[r2SCAN+rVV10] Ba₂MnSO₆ in P4/mmm, #123 (remark: not the ground state): heat of formation = -2.08 eV atom⁻¹
[HSE06 hybrid DFT] SrPbMo₂O₈ in I-4, #82: effective mass of electrons = 1.48 m_e
[r2SCAN+rVV10] TaRhNi₂ in P4/mmm, #123: theoretical electronic band gap = 0.00 eV
[DFT (PBEsol)] Tb₂O₂S in I4/mmm, #139: volume = 16.4 A^3/atom
[PET-MAD-S 1.6 (machine-learned potential)] SnGe₆Se₃S₂Te₂ in Imm2, #44: volume = 24.8 A^3/atom
[GLLB-SC] InAl₅As₃P₃ in P3m1, #156, uniaxial strain ∥ [11-20]: -2.25%, transverse dimensions constant: theoretical electronic band gap = 1.06 eV
[EAM (force field)] Fe5Pt4Ni in P4/mmm, +0.75% uniaxial strain along [001]: strain-induced change in total energy = 0.095 meV per atom, uniaxial stress (tension positive) = 0.338 GPa
[vdW-DF-C09] Ba3Sc4O9 in R-3 (remark: doubtful: it includes the strain energy of another functional's geometry): heat of formation = -3.63 eV atom⁻¹
[HSE06 hybrid DFT] Mo₃Ir₂Ni in P-6m2, #187 (remark: doubtful: the reference from which the result counts may be unsound): heat of formation = 0.00 eV atom⁻¹
[PET-OMat-S (machine-learned potential)] PdCu₂Ag in P4/mmm, #123: G_VRH = 40.13 GPa, Hill-averaged Young's modulus = 109.2 GPa, elastic stiffness coefficient c11 = 176.7 GPa, elastic stiffness coefficient c12 = 93.90 GPa, elastic stiffness coefficient c13 = 123.6 GPa, elastic stiffness coefficient c33 = 143.4 GPa
[PET-MAD-S 1.6 (machine-learned potential)] A15 V₃Au in Pm-3n, #223, +0.75% biaxial strain parallel to (111): strain-induced change in total energy = 0.968 meV per atom, mean in-plane stress σ_∥ (positive = tensile) = 1.420 GPa
[DFT (PBEsol)] RbFeCl3 in Pm-3m, -0.75% uniaxial strain along [001] (remark: doubtful: the average over energy may be far from the value at the Fermi level itself, and can even change the other way): DOS near E_F (about ±0.4 eV) = 0.833 states/eV per atom
[rev-vdW-DF2] PtNb₂Te₆ in C2/m, #12: DOS near E_F (about ±0.2 eV) = 0.528 states/eV per atom
[HSE06 hybrid DFT] ZrInAl2 in P4/mmm (remark: without LO-TO splitting): highest-frequency Γ mode without LO–TO splitting = 293 cm^-1
[r2SCAN meta-GGA] BaSrMg₂Ag₂ in Cmcm, #63: volume = 30.0 A^3/atom
[MACE-MPA-0 (machine-learned potential)] ordered Cd₀.₅Zn₀.₅O in P3m1, #156, -0.5% uniaxial deformation along [1-100]: volume = 14.6 A^3/atom
[r2SCAN meta-GGA] PdS₅ in C2/m, #12 (remark: doubtful: it relaxed to a cell whose proportions differ from the given one's by over 8%): effective mass of electrons = 0.33 m_e
[PET-OMat-S (machine-learned potential)] HfZr₆In in Amm2, #38, -1.6% uniaxial deformation along [001]: volume = 22.8 A^3/atom
[SevenNet-l3i5+D3(BJ) (machine-learned potential)] LiO2Cl in P42/ncm: heat of formation = -0.84 eV atom⁻¹
[TPSS] SnSi5 in P2/c: theoretical electronic band gap = 0.30 eV
[r2SCAN meta-GGA] Zr₂Ti₃Ge₄ in P2₁/c, #14: shortest bond length from Ti to its first coordination sphere = 2.539 Å, distance from Ti to its farthest first-shell neighbor = 3.263 Å
[DD-r2SCANH] Sc₂In₃AlN₆ in P3m1, #156, +1.2% biaxial strain parallel to (0001): theoretical lowest direct bandgap = 2.635 eV
[PBEsol+DMFT] CaCdCu4O6 in Pmm2, +1% biaxial strain in the (001) plane, other dimensions held: largest persistent d-electron local moment in the paramagnet = 0.837 μ_B, largest unscreened (instantaneous) d-shell local moment = 0.937 μ_B
[r2SCAN meta-GGA] ScRhGa in Pnma, #62 (remark: doubtful: it includes the strain energy of another functional's geometry): heat of formation = -0.93 eV atom⁻¹